low-density amorphous structure of InGaZnO4 at 5.24 grams per cubic centimetre, Zn atom (with a share of the trapped electrons; neighbours O at 1.91 and 2.03 Å; nearest metal Ga at 2.51 Å; 1.72 Å from the defect) at an O vacancy (charge 0; the missing O was bonded to 2 In, 1 Ga and 1 Zn; nearest metals Ga at 1.6 Å, Zn at 1.7 Å, In at 2.5 Å, In at 3.2 Å and Ga at 3.8 Å) by r2SCAN (remark: not checked against measurements; a learned potential made the glass; with the core hole its sign may differ) → initial-state contribution to the Zn 1s binding energy shift from the average over Zn atoms in the defect-free film 0.76 eV, defect-induced initial-state shift in the Zn 1s binding energy of the same atom 0.11 eV